Simulation summary

According to DFT (r2SCAN), orthorhombic Cs2K4IBr5 (Cmmm, #65) has a bulk modulus B of 13 GPa.
According to PET-MAD-S 1.6+D3(BJ) (machine-learned potential), monoclinic In8As2PSb5 (Cm, #8) has a bulk modulus B of 50 GPa.
At the DFT (r2SCAN) level, cubic RaTe (Fm-3m, #225) shows a bulk modulus B of 29 GPa.
According to MACE-MPA-0 (machine-learned potential), orthorhombic Mn2Fe2CoPd2Ni (Fmmm, #69) has a bulk modulus B of 149 GPa.
According to PET-OMAD-S (machine-learned potential), Sc2LiAlGa (Pmc21) has a bulk modulus B of 59 GPa.
According to PET-MAD-S 1.6 (machine-learned potential), Ta2NbW5 (I4/mmm) has a bulk modulus B of 191 GPa.
At the rev-vdW-DF2 level, W3SeS5 (Cm) shows a bulk modulus B of 57 GPa.
According to hybrid DFT (HSE06), tetragonal WRuNi2 (P4/mmm, #123) has a bulk modulus B of 295 GPa.
At the PET-OMat-S (machine-learned potential) level, B2 PtAl (Pm-3m, #221) shows a bulk modulus B of 182 GPa.
According to PET-OMat-S+D3(BJ) (machine-learned potential), triclinic Ag3Ga2AlSeS5 (P1, #1) has a bulk modulus B of 66 GPa.
According to SevenNet-l3i5 (machine-learned potential), tetragonal Ni12AlSi3 (P4/mmm, #123) has a bulk modulus B of 205 GPa.
At the MACE-MPA-0 (machine-learned potential) level, hexagonal SrAuAg (P-6m2, #187) shows a bulk modulus B of 38 GPa.